First-principles data

compound; case; theory; remark; result
F–Si(100)(2×1) with one Si–F bond per dimer atom; "Cl atom (bonded to Mo; one of 2 alike) of intact adsorbed MoO2Cl2, coverage 0.85 per nm²"; PBEsol ΔSCF on r²SCAN+rVV10 geometries; "its lab check passed, but had no case like this; a bond of the surface opens; less sure, as electrons probably drifted into a level that the hole pulls down"; core-level Cl 2p3/2 binding energy (from the vacuum level of the adsorbate-free surface, calibrated to one measured line) 204.77 eV
clean a-InGaZnO4 slab; "surface O atom (bonded to H, Ga and In; donating an H bond to O; 0.3 Å below the adsorbate-free surface's top heavy atom) beside reacted HCl (split into Cl (on Zn) and H (on O)), coverage 0.86 per nm²"; r²SCAN+rVV10; "one small patch, and a learned potential made the glass; other products may be lower"; "bond length O-H 0.98 Å; bond length O-Ga 1.90 Å; bond length O-In 2.13 Å; hydrogen-bond length from H to its acceptor (donated to O) 2.01 Å"
wurtzite AlN with Mg on 8.33% of the cation sites and Hf on 8.33% of the cation sites; (0001) film at 0% biaxial strain, one quasi-random Al40Mg4Hf4N48 cell; HSE06 on r²SCAN+rVV10 geometries; this method missed its lab check; calculated band gap (counting any defect levels) 3.95 eV
amorphous WO3 with an OH density of 4.1 nm⁻², as a model of native W oxide; "reaction Ru(tmm)(CO)3 → Ru(tmm)(CO)2* + CO (Ru(tmm)(CO)3 = tricarbonyl(trimethylenemethane)ruthenium) at a full inhibitor layer of acetic acid (bound by AcOH + OH* → C2H3O2* + H2O; 3.4 per nm²), less one molecule per cell,, 1.46 nm² cell"; optB88-vdW//r²SCAN+rVV10; "not checked against measurements; from a constrained structure, not a true saddle; one patch of a glass that a learned potential made"; "transition-state energy (relative to the separated reactants) 0.83 eV; activation barrier (from the adsorbed state) 1.78 eV; shift of the transition-state energy by the inhibitor (inhibited less uninhibited surface, each at its best site) 0.09 eV"